Computed values

## AlMe3 adsorbed on Pt(111), with a quarter layer of O in fcc hollows (2×2), coverage 0.94 per nm², intact
r²SCAN+rVV10 results
remark: at best metastable, as a reacted form is lower in r2SCAN+rVV10
adsorbate net charge from Bader analysis: 0.09 e
adsorption-induced work function change: -0.05 eV

## Ta(NMe2)5 adsorbed on Mo(110), with half a layer of O in threefold hollows (2×1), coverage 0.89 × 10¹⁴ cm⁻², molecular state
r²SCAN+rVV10 results
remark: at best metastable, as a reacted form is lower in r2SCAN+rVV10
adsorbate net charge from Bader analysis: 0.15 e
adsorption-induced work function change: -1.36 eV

## atomic H coadsorbed with 11.8 preadsorbed Si atoms per nm² on Ru(0001), supercell area of 1.02 nm²
rev-vdW-DF2 results
remark: the surface itself rearranges; the layer rearranges into a lower form than its reference
q_ads (Bader): -0.63 e
work function change upon adsorption, ΔΦ: -0.08 eV
highest harmonic vibrational frequency of the adsorbate: 2075 1/cm

## flake-C10 adsorbed on Ir(111), flake-C10: two fused rings of six bare carbon atoms
rev-vdW-DF2 results
q_ads (Bader): -1.39 e
adsorption-induced work function change at a coverage of one adsorbate per 1.61 nm²: -0.18 eV
highest harmonic vibrational frequency of the adsorbate: 1268 1/cm